Calculated properties

Calculations on the short-circuited VN/o-ZrO$_{2}$/VN heterostructure (polar Pca2_1 phase, V-terminated electrodes, all layers (111)-oriented) (6 cation layers thick, VN (NaCl structure) strained to the film's in-plane lattice, single-domain state, abrupt interfaces, polarization zero at cubic fluorite) with r²SCAN+rVV10 (remark: not checked against measurements) yield a lowest eigenvalue of the in-plane strain tensor of the electrode matched to the film (tension positive) of -6.5 % and an upper principal value of the electrode's lattice-mismatch strain when fitted to the film (positive if stretched) of -4.0 %. Calculations on a short-circuited RuAl(110)/wurtzite GaN(0001)/RuAl(110) capacitor (8 cation layers thick, CsCl-type RuAl strained to match the film, abrupt interfaces, single domain) with r²SCAN+rVV10 (remark: not checked against measurements) yield a lowest eigenvalue of the in-plane strain tensor of the electrode matched to the film (tension positive) of -7.6 % and an upper principal value of the electrode's lattice-mismatch strain when fitted to the film (positive if stretched) of -5.7 %. Calculations on a short-circuited Al(001)/PbZr$_{0.5}$Ti$_{0.5}$O$_{3}$(001)/Al(001) capacitor with a tetragonal P4mm film (17 cation planes thick, ending in PbO, ordered alloy, fcc Al strained to fit the film, abrupt single-domain model) with r²SCAN+rVV10 (remark: not checked against measurements) yield a lowest eigenvalue of the in-plane strain tensor of the electrode matched to the film (tension positive) of 0.1 % and an upper principal value of the electrode's lattice-mismatch strain when fitted to the film (positive if stretched) of 0.1 %. Calculations on a short-circuited NiAl/PbTiO$_{3}$/NiAl (001) heterostructure with Ni-terminated NiAl and with PbTiO$_{3}$ in the tetragonal P4mm phase (TiO$_{2}$-terminated film of 17 cation planes, NiAl electrodes (CsCl structure) coherently strained to the film, sharp interfaces, monodomain) with r²SCAN+rVV10 (remark: not checked against measurements) yield a lowest eigenvalue of the in-plane strain tensor of the electrode matched to the film (tension positive) of -4.0 % and an upper principal value of the electrode's lattice-mismatch strain when fitted to the film (positive if stretched) of -4.0 %. With r²SCAN+rVV10, we obtain for an MFM capacitor at V = 0 (film: Pca21 Hf$_{0.5}$Zr$_{0.5}$O$_{2}$ (001), both electrodes: Rh (111)) (idealized single-domain stack with sharp interfaces, ordered alloy film of 8 cation planes, its in-plane lattice imposed on cubic close-packed Rh, polarization taken as the change from cubic fluorite) (remark: not checked against measurements) a lowest eigenvalue of the in-plane strain tensor of the electrode matched to the film (tension positive) of -5.4 % and an upper principal value of the electrode's lattice-mismatch strain when fitted to the film (positive if stretched) of 3.3 %. Calculations on a short-circuited metal-insulator-metal stack (metal: Al(111), insulator: wurtzite Al$_{0.67}$Sc$_{0.33}$N(0001)) (8 cation layers thick, ordered alloy with minority cations in zigzag chains, fcc Al strained to match the film, abrupt interfaces, single domain) with r²SCAN+rVV10 (remark: not checked against measurements) yield a lowest eigenvalue of the in-plane strain tensor of the electrode matched to the film (tension positive) of 0.0 % and an upper principal value of the electrode's lattice-mismatch strain when fitted to the film (positive if stretched) of 0.5 %. With r²SCAN+rVV10, we obtain for a shorted capacitor of wurtzite GaN (0001) between Si-ended NiSi2(111) electrodes (8 cation planes thick, fluorite-type NiSi2 strained to fit the film, abrupt single-domain model) (remark: not checked against measurements) a lowest eigenvalue of the in-plane strain tensor of the electrode matched to the film (tension positive) of -3.3 % and an upper principal value of the electrode's lattice-mismatch strain when fitted to the film (positive if stretched) of -3.3 %. Calculations on a short-circuited Ir(001)/PbTiO$_{3}$(001)/Ir(001) capacitor with a tetragonal P4mm film (17 cation planes thick, ending in TiO2, fcc Ir strained to fit the film, abrupt single-domain model) with r²SCAN+rVV10 (remark: not checked against measurements) yield a lowest eigenvalue of the in-plane strain tensor of the electrode matched to the film (tension positive) of 0.8 % and an upper principal value of the electrode's lattice-mismatch strain when fitted to the film (positive if stretched) of 0.8 %. Calculations on a short-circuited metal-insulator-metal stack (metal: Rh(111), insulator: wurtzite ZnO(0001)) (8-cation-layer film, fcc Rh electrodes strained to the film's lattice, monodomain, sharp interfaces) with r²SCAN+rVV10 (remark: not checked against measurements) yield a lowest eigenvalue of the in-plane strain tensor of the electrode matched to the film (tension positive) of 4.1 % and an upper principal value of the electrode's lattice-mismatch strain when fitted to the film (positive if stretched) of 4.1 %. Calculations on (0001)-oriented wurtzite GaN between short-circuited nitrogen-terminated TiN(111) electrodes (single-domain film of 8 cation layers, sharp interfaces, rocksalt TiN electrodes strained to the film lattice) with r²SCAN+rVV10 (remark: not checked against measurements) yield a lowest eigenvalue of the in-plane strain tensor of the electrode matched to the film (tension positive) of 6.6 % and an upper principal value of the electrode's lattice-mismatch strain when fitted to the film (positive if stretched) of 6.6 %. Calculations on a short-circuited NbN(111)/Hf$_{0.5}$Zr$_{0.5}$O$_{2}$(001)/NbN(111) capacitor with a polar Pca2_1 film and Nb-terminated electrodes (8 cation layers, ordered alloy, rock-salt NbN strained to match the film, abrupt interfaces, single domain, polarization referenced to cubic fluorite) with r²SCAN+rVV10 (remark: not checked against measurements) yield a lowest eigenvalue of the in-plane strain tensor of the electrode matched to the film (tension positive) of -3.0 % and an upper principal value of the electrode's lattice-mismatch strain when fitted to the film (positive if stretched) of -2.7 %. Calculations on a short-circuited Cu(111)/ZrO$_{2}$(111)/Cu(111) capacitor with the film in the ferroelectric Pca2_1 phase (6 cation layers thick, fcc Cu strained to match the film, abrupt interfaces, single domain, polarization referenced to cubic fluorite) with r²SCAN+rVV10 (remark: not checked against measurements) yield a lowest eigenvalue of the in-plane strain tensor of the electrode matched to the film (tension positive) of -5.3 % and an upper principal value of the electrode's lattice-mismatch strain when fitted to the film (positive if stretched) of -2.8 %. Calculations on a shorted capacitor of tetragonal (P4mm) KNbO3 (001) between TiC(001) electrodes (16 cation planes thick, ending in NbO2 below and KO above, rock-salt TiC strained to fit the film, abrupt single-domain model) with r²SCAN+rVV10 (remark: not checked against measurements) yield a lowest eigenvalue of the in-plane strain tensor of the electrode matched to the film (tension positive) of -8.1 % and an upper principal value of the electrode's lattice-mismatch strain when fitted to the film (positive if stretched) of -8.1 %. With r²SCAN+rVV10, we obtain for a shorted capacitor of polar (Pca21) ZrO2 (001) between Ag(111) electrodes (8 cation planes thick, fcc Ag strained to fit the film, abrupt single-domain model, polarization counted from cubic fluorite) (remark: not checked against measurements) a lowest eigenvalue of the in-plane strain tensor of the electrode matched to the film (tension positive) of 5.1 % and an upper principal value of the electrode's lattice-mismatch strain when fitted to the film (positive if stretched) of 5.3 %. With r²SCAN+rVV10, we obtain for a short-circuited Al(001)/KNbO$_{3}$(001)/Al(001) capacitor with a tetragonal P4mm film (16 cation planes thick, ending in NbO2 below and KO above, fcc Al strained to fit the film, abrupt single-domain model) (remark: not checked against measurements) a lowest eigenvalue of the in-plane strain tensor of the electrode matched to the film (tension positive) of -0.4 % and an upper principal value of the electrode's lattice-mismatch strain when fitted to the film (positive if stretched) of -0.4 %. Calculations on a shorted capacitor of polar (Pca21) HfO2 (001) between Pt(111) electrodes (8 cation planes thick, fcc Pt strained to fit the film, abrupt single-domain model, polarization counted from cubic fluorite) with r²SCAN+rVV10 (remark: not checked against measurements) yield a lowest eigenvalue of the in-plane strain tensor of the electrode matched to the film (tension positive) of -6.2 % and an upper principal value of the electrode's lattice-mismatch strain when fitted to the film (positive if stretched) of 4.0 %. Calculations on a short-circuited Cr(001)/PbTiO$_{3}$(001)/Cr(001) capacitor with a tetragonal P4mm film (monodomain ferroelectric of 17 cation planes with TiO$_{2}$ terminations, bcc chromium epitaxially strained to it, atomically sharp interfaces) with r²SCAN+rVV10 (remark: not checked against measurements) yield a lowest eigenvalue of the in-plane strain tensor of the electrode matched to the film (tension positive) of -2.8 % and an upper principal value of the electrode's lattice-mismatch strain when fitted to the film (positive if stretched) of -2.8 %. Calculations on a short-circuited Pd(001)/KNbO$_{3}$(001)/Pd(001) capacitor with a tetragonal P4mm film (16 cation planes thick, ending in NbO2 below and KO above, fcc Pd strained to fit the film, abrupt single-domain model) with r²SCAN+rVV10 (remark: not checked against measurements) yield a lowest eigenvalue of the in-plane strain tensor of the electrode matched to the film (tension positive) of 1.8 % and an upper principal value of the electrode's lattice-mismatch strain when fitted to the film (positive if stretched) of 1.8 %. Calculations on an MFM capacitor at V = 0 (film: Pca21 ZrO$_{2}$ (001), both electrodes: Mo (110)) (6-cation-layer film, bcc-Mo strained to the film lattice, abrupt monodomain model, polarization referenced to the cubic fluorite phase) with r²SCAN+rVV10 (remark: not checked against measurements) yield a lowest eigenvalue of the in-plane strain tensor of the electrode matched to the film (tension positive) of 1.2 % and an upper principal value of the electrode's lattice-mismatch strain when fitted to the film (positive if stretched) of 3.0 %. Calculations on a short-circuited SrRuO$_{3}$/PbZr$_{0.5}$Ti$_{0.5}$O$_{3}$/SrRuO$_{3}$ (001) capacitor with a tetragonal P4mm film and RuO$_{2}$-terminated electrodes (17 cation planes thick, ending in PbO, ordered alloy, cubic perovskite SrRuO3 strained to fit the film, abrupt single-domain model) with r²SCAN+rVV10 (remark: not checked against measurements) yield a lowest eigenvalue of the in-plane strain tensor of the electrode matched to the film (tension positive) of 1.7 % and an upper principal value of the electrode's lattice-mismatch strain when fitted to the film (positive if stretched) of 1.7 %. Calculations on a short-circuited Pt(001)/BaTiO$_{3}$(001)/Pt(001) capacitor with a tetragonal P4mm film (17 cation planes thick, ending in TiO2, fcc Pt strained to fit the film, abrupt single-domain model) with r²SCAN+rVV10 (remark: not checked against measurements) yield a lowest eigenvalue of the in-plane strain tensor of the electrode matched to the film (tension positive) of 0.8 % and an upper principal value of the electrode's lattice-mismatch strain when fitted to the film (positive if stretched) of 0.8 %. With r²SCAN+rVV10, we obtain for a short-circuited metal-insulator-metal stack (metal: Rh(111), insulator: wurtzite GaN(0001)) (8-cation-layer film, fcc Rh electrodes strained to the film's lattice, monodomain, sharp interfaces) (remark: not checked against measurements) a lowest eigenvalue of the in-plane strain tensor of the electrode matched to the film (tension positive) of 2.7 % and an upper principal value of the electrode's lattice-mismatch strain when fitted to the film (positive if stretched) of 2.7 %. With r²SCAN+rVV10, we obtain for a short-circuited Ag(001)/PbTiO$_{3}$(001)/Ag(001) capacitor with a tetragonal P4mm film (17 cation planes thick, ending in TiO2, fcc Ag strained to fit the film, abrupt single-domain model) (remark: not checked against measurements) a lowest eigenvalue of the in-plane strain tensor of the electrode matched to the film (tension positive) of -5.0 % and an upper principal value of the electrode's lattice-mismatch strain when fitted to the film (positive if stretched) of -5.0 %. With r²SCAN+rVV10, we obtain for a shorted capacitor of polar (Pca21) Hf0.5Zr0.5O2 (001) between Mo(110) electrodes (4 cation planes thick, ordered alloy, bcc Mo strained to fit the film, abrupt single-domain model, polarization counted from cubic fluorite) (remark: not checked against measurements) a lowest eigenvalue of the in-plane strain tensor of the electrode matched to the film (tension positive) of 0.7 % and an upper principal value of the electrode's lattice-mismatch strain when fitted to the film (positive if stretched) of 2.6 %. With r²SCAN+rVV10, we obtain for a Hf$_{0.5}$Zr$_{0.5}$O$_{2}$(001) thin-film capacitor (polar Pca21 phase, VO$_{2}$-terminated SrVO$_{3}$(001) electrodes, short-circuited) (8 cation planes thick, ordered alloy, cubic perovskite SrVO3 strained to fit the film, abrupt single-domain model, polarization counted from cubic fluorite) (remark: not checked against measurements) a lowest eigenvalue of the in-plane strain tensor of the electrode matched to the film (tension positive) of -6.8 % and an upper principal value of the electrode's lattice-mismatch strain when fitted to the film (positive if stretched) of -2.9 %. Calculations on a shorted capacitor of polar (Pca21) HfO2 (001) between TaN(001) electrodes (8 cation planes thick, rock-salt TaN strained to fit the film, abrupt single-domain model, polarization counted from cubic fluorite) with r²SCAN+rVV10 (remark: not checked against measurements) yield a lowest eigenvalue of the in-plane strain tensor of the electrode matched to the film (tension positive) of 2.2 % and an upper principal value of the electrode's lattice-mismatch strain when fitted to the film (positive if stretched) of 6.4 %. Calculations on the short-circuited CoSi$_{2}$/o-Hf$_{0.5}$Zr$_{0.5}$O$_{2}$/CoSi$_{2}$ heterostructure (polar Pca2_1 phase, Co-terminated electrodes, all layers (001)-oriented) (8-cation-layer single-domain film, chemically ordered alloy, fluorite-type CoSi$_{2}$ electrodes strained to match it, atomically abrupt interfaces, cubic fluorite as the polarization reference) with r²SCAN+rVV10 (remark: not checked against measurements) yield a lowest eigenvalue of the in-plane strain tensor of the electrode matched to the film (tension positive) of -5.1 % and an upper principal value of the electrode's lattice-mismatch strain when fitted to the film (positive if stretched) of -1.2 %. With r²SCAN+rVV10, we obtain for a short-circuited Al(111)/Hf$_{0.5}$Zr$_{0.5}$O$_{2}$(111)/Al(111) capacitor with the film in the ferroelectric Pca2_1 phase (idealized single-domain stack with sharp interfaces, ordered alloy film of 6 cation planes, its in-plane lattice imposed on cubic close-packed Al, polarization taken as the change from cubic fluorite) (remark: not checked against measurements) a lowest eigenvalue of the in-plane strain tensor of the electrode matched to the film (tension positive) of -4.2 % and an upper principal value of the electrode's lattice-mismatch strain when fitted to the film (positive if stretched) of -1.7 %. With r²SCAN+rVV10, we obtain for an MFM capacitor at V = 0 (film: Pca21 HfO$_{2}$ (001), both electrodes: Al (111)) (8 cation layers thick, fcc Al strained to match the film, abrupt interfaces, single domain, polarization referenced to cubic fluorite) (remark: not checked against measurements) a lowest eigenvalue of the in-plane strain tensor of the electrode matched to the film (tension positive) of -7.3 % and an upper principal value of the electrode's lattice-mismatch strain when fitted to the film (positive if stretched) of 2.7 %. Calculations on a short-circuited Rh(001)/BaTiO$_{3}$(001)/Rh(001) capacitor with a tetragonal P4mm film (16 cation planes thick, ending in TiO2 below and BaO above, fcc Rh strained to fit the film, abrupt single-domain model) with r²SCAN+rVV10 (remark: not checked against measurements) yield a lowest eigenvalue of the in-plane strain tensor of the electrode matched to the film (tension positive) of 4.5 % and an upper principal value of the electrode's lattice-mismatch strain when fitted to the film (positive if stretched) of 4.5 %. Calculations on the short-circuited VN/o-HfO$_{2}$/VN heterostructure (polar Pca2_1 phase, V-terminated electrodes, all layers (111)-oriented) (6 cation layers thick, VN (NaCl structure) strained to the film's in-plane lattice, single-domain state, abrupt interfaces, polarization zero at cubic fluorite) with r²SCAN+rVV10 (remark: not checked against measurements) yield a lowest eigenvalue of the in-plane strain tensor of the electrode matched to the film (tension positive) of -7.3 % and an upper principal value of the electrode's lattice-mismatch strain when fitted to the film (positive if stretched) of -4.9 %. Calculations on (0001)-oriented wurtzite GaN between short-circuited tantalum-terminated TaC(111) electrodes (film with 8 cation planes, rocksalt TaC coherently strained to it, no domain walls) with r²SCAN+rVV10 (remark: not checked against measurements) yield a lowest eigenvalue of the in-plane strain tensor of the electrode matched to the film (tension positive) of 1.0 % and an upper principal value of the electrode's lattice-mismatch strain when fitted to the film (positive if stretched) of 1.0 %.